| Crystal | Symmetry | Case | Theory | Remark | Result |
|---|---|---|---|---|---|
| AgAl3 | Cmmm | neutral Ag-on-Al antisite (next to 4 Ag and 8 Al), 32-atom cell, Ag-rich | GGA-PBE | doubtful: it includes the strain energy of another functional's geometry | defect formation energy -0.05 eV |
| tetragonal HfPdBi (110) | I4mm, tetragonal | film 7.2 angstroms in thickness | r2SCAN+SOC | doubtful: it includes the strain energy of another functional's geometry | E_surf 1.01 J/m^2 |
| PbSnBr4 | C2/m | sheet, 2 layers | DFT-LDA | - | ionization potential (IP) 6.71 eV |
| rhombohedral ZnInAlS4 | R3m, rhombohedral | neutral Al_Zn center, simulation box of 28 atoms | GGA-PBE | - | computed largest gap near EF 1.418 eV; computed E_LUMO − E_HOMO 0.000 eV |